With DFT-LDA, we obtain for tetragonal Na1 O2 S1 Ta1 (No. 123) a ρ_calc of 6.018 g/cm^3, an average nearest-neighbor distance ⟨d_NN⟩ of 2.204 Å, an average nearest-neighbor distance around O (CN = 2) of 1.941 Å and an average nearest-neighbor distance around S (CN = 2) of 2.454 Å.